Calculated properties

TASK on r²SCAN geometries predicts that Sn_Mg-doped MgZnO2 (Pmc21) at 6.25% site fraction, 1.3×10²¹ Sn/cm³ (ordered alloy, periodic array of neutral dopants, at the undoped r2SCAN lattice, no spin-orbit coupling) (remark: not checked against measurements) has a computed average energy of the Sn s in-gap band measured from the valence-band maximum of 1.62 eV, a computed Sn s in-gap band minimum above the valence-band edge of 1.50 eV, a computed top of the tin s level in the band gap relative to the valence band maximum of 1.65 eV, a degree of filling of the Sn s level within the gap of 100 % and a share on Sn of the Sn s level in the gap of 29 %.